1. MoSeTe (P63mc): PBE+D3(BJ) formation energy -0.45 eV/atom
2. Lu2TaAsO8 (Cm, monoclinic): MACE-MPA-0 (machine-learned potential) formation energy -2.85 eV/atom
3. ZrSe3 (zirconium triselenide) (P21/m, monoclinic): SevenNet-l3i5 (machine-learned potential) (remark: doubtful: it includes the strain energy of another functional's geometry) formation energy -1.04 eV/atom
4. SnMoSe4 (P21/m, monoclinic): PBE+D3(BJ) formation energy -0.35 eV/atom
5. Mo2WS3Te3, two-dimensional (2D) nanosheet: GGA-PBEsol (remark: doubtful: it includes the strain energy of another functional's geometry) formation energy -0.51 eV/atom
6. MoPO5 (P4/n, tetragonal): r²SCAN formation energy -2.29 eV/atom
7. MgGaN (P4/nmm): SevenNet-l3i5 (machine-learned potential) formation energy -0.43 eV/atom
8. CaCdF4 (C2/m, monoclinic): GGA-PBEsol formation energy -3.07 eV/atom
9. FeNiB (Ima2): SevenNet-0 (machine-learned potential) formation energy -0.29 eV/atom
10. BAlN2 (Pmn21, orthorhombic): PET-OMat-S (machine-learned potential) formation energy -1.07 eV/atom
11. KLiSnN2 (P-4m2): PET-OMat-S (machine-learned potential) formation energy -0.10 eV/atom
12. Mg2SnSiN4 (I-4): vdW-DF-C09 (remark: doubtful: it includes the strain energy of another functional's geometry) formation energy -1.01 eV/atom
13. Sn2CGe (R3m, rhombohedral): LDA formation energy 0.72 eV/atom
14. Ca2N (calcium subnitride) (R-3m, rhombohedral): r2SCAN+D3(BJ) (remark: doubtful: it includes the strain energy of another functional's geometry) formation energy -0.94 eV/atom
15. Ni5AgIn6 (Pmmm, orthorhombic): MACE-MPA-0 (machine-learned potential) formation energy -0.13 eV/atom
16. SnPbO2, two-dimensional (2D) nanosheet: r2SCAN+rVV10 (remark: doubtful: it includes the strain energy of another functional's geometry) formation energy -1.35 eV/atom
17. HfZrO4 (hafnium zirconate) (Pmmn, orthorhombic): r2SCAN+D3(BJ) formation energy -3.78 eV/atom
18. ZnSO4 (anhydrous zinc sulfate) (I-4, tetragonal): SevenNet-l3i5 (machine-learned potential) formation energy -1.43 eV/atom [experiment: ZnSO4 (phase not stated): formation enthalpy -982.8 kJ/mol (298 K, anhydrous)]
19. Zn4Se3Te (P3m1): PET-OMat-S (machine-learned potential) formation energy -0.63 eV/atom
20. LuTiN2 (P4/mmm): MACE-MPA-0 (machine-learned potential) formation energy -1.73 eV/atom
21. IrWO5 (Amm2, orthorhombic): GGA-PBE formation energy -1.38 eV/atom
22. Pd3Hg (P63/mmc, hexagonal): GGA-PBEsol (remark: doubtful: it includes the strain energy of another functional's geometry) formation energy -0.12 eV/atom
23. La4S3Se3 (Pmc21, orthorhombic): LDA formation energy -2.18 eV/atom
24. MgB2H8 (P42nm): GGA-PBEsol formation energy -0.20 eV/atom